DFT results

hybrid DFT (HSE06) predicts that Cu₅Ga₂Al₃O₁₀ in R-3m, rhombohedral has a calculated Eg (direct) of 3.90 eV. r²SCAN+rVV10 predicts that PrNdTe₂ in P4/mmm, tetragonal has an E_form of -1.69 eV/atom. DFT (r2SCAN) gives NiBeP in F-43m a V/N of 11.2 A^3/atom. DFT (PBEsol) gives TiTaN2 in P63/mmc a total magnetic moment per atom of 0.00 μ_B/atom. DFT (r2SCAN) gives In₆Ga in P4/mmm, tetragonal a density of 6.95 g/cc, a cohesion energy of 2.44 eV/atom and a total density of states (TDOS) at EF of 0.44 per eV per atom. isotropic Eliashberg theory in r²SCAN predicts that YNb₅C₆ in C2/m, monoclinic (spin-orbit: if heavy) has a superconducting critical temperature Tc (isotropic Migdal–Eliashberg, r2SCAN, with any spin–orbit coupling correction) of 11.8 K. Boltzmann equation in PET-MAD, on a structure that the potential relaxed and DFT didn't gives SrLaCuHgO₄ in P2/m, monoclinic (temperature: 300, grain: 50) a ratio of coherences' conductivity κC to total lattice thermal conductivity at room temperature (Boltzmann equation, machine-learned force field) of 2.06 %, a proportion of heat-carrying phonon scattering due to 4-phonon interactions at room temperature (Peierls-Boltzmann equation, machine-learning force field) of 15.7 %, a cutoff MFP giving half of the total lattice thermal conductivity at room temperature by the BTE with a machine-learned force field of 71.7 nm, a κ_lat (a axis, 300 K, MLIP-BTE) of 5.40 W/(m·K), a κph,b (300 K, MLIP + BTE) of 6.53 W/(m·K) and a phonon thermal conductivity along the c axis at room temperature from the BTE with an ML potential of 10.83 W/(m·K). hybrid DFT (HSE06) predicts that hafnium tungstate (HfW₂O₈) in C2/c, monoclinic has a calculated Eg (direct) of 4.49 eV, a density of 6.15 g/cc and an E_hull (compound itself excluded from the hull) of 35 meV atom⁻¹. DFT (r2SCAN) predicts that the half-Heusler niobium iron antimonide (100) surface (no spin) has a surface formation energy of 2.41 J/m^2. the bands' velocities (r²SCAN, with PBEsol's spin-orbit correction) gives Mo7Re4RuAl2 in P4/mmm (spin-orbit: if heavy) a ħω_p (r2SCAN, incl. any SOC correction) of 3.54 eV. r²SCAN+rVV10 gives Pb₇Sb₂F₂₀ in C2/m, monoclinic (remark: without LO-TO splitting) a highest optical phonon frequency at Γ of 521 cm^-1. DFT (r2SCAN) predicts that LiZr₃N₄ in Pm-3m, cubic has a density of 6.10 g/cc, an E_hull (compound itself excluded from the hull) of 43 meV atom⁻¹, a cohesion energy of 6.45 eV/atom and a total density of states (TDOS) at EF of 0.13 per eV per atom. DFT (r2SCAN) gives the (015) surface of FeNiPt in Imm2 a surface formation energy of 2.14 J/m^2. DFT (r2SCAN) predicts that the KGa₃Al₂SnP₆ (11-20) surface in R3m, rhombohedral has an E_vac − EF of 4.65 eV. DFT (r2SCAN) gives Li₆CaPb₂Bi in Immm, orthorhombic an E_form of -0.39 eV/atom. a fit to the RPA's screening (on r²SCAN's bands) predicts that Li₅NbO₅ in C2/m, monoclinic has a screening parameter of 1.34 Å⁻¹.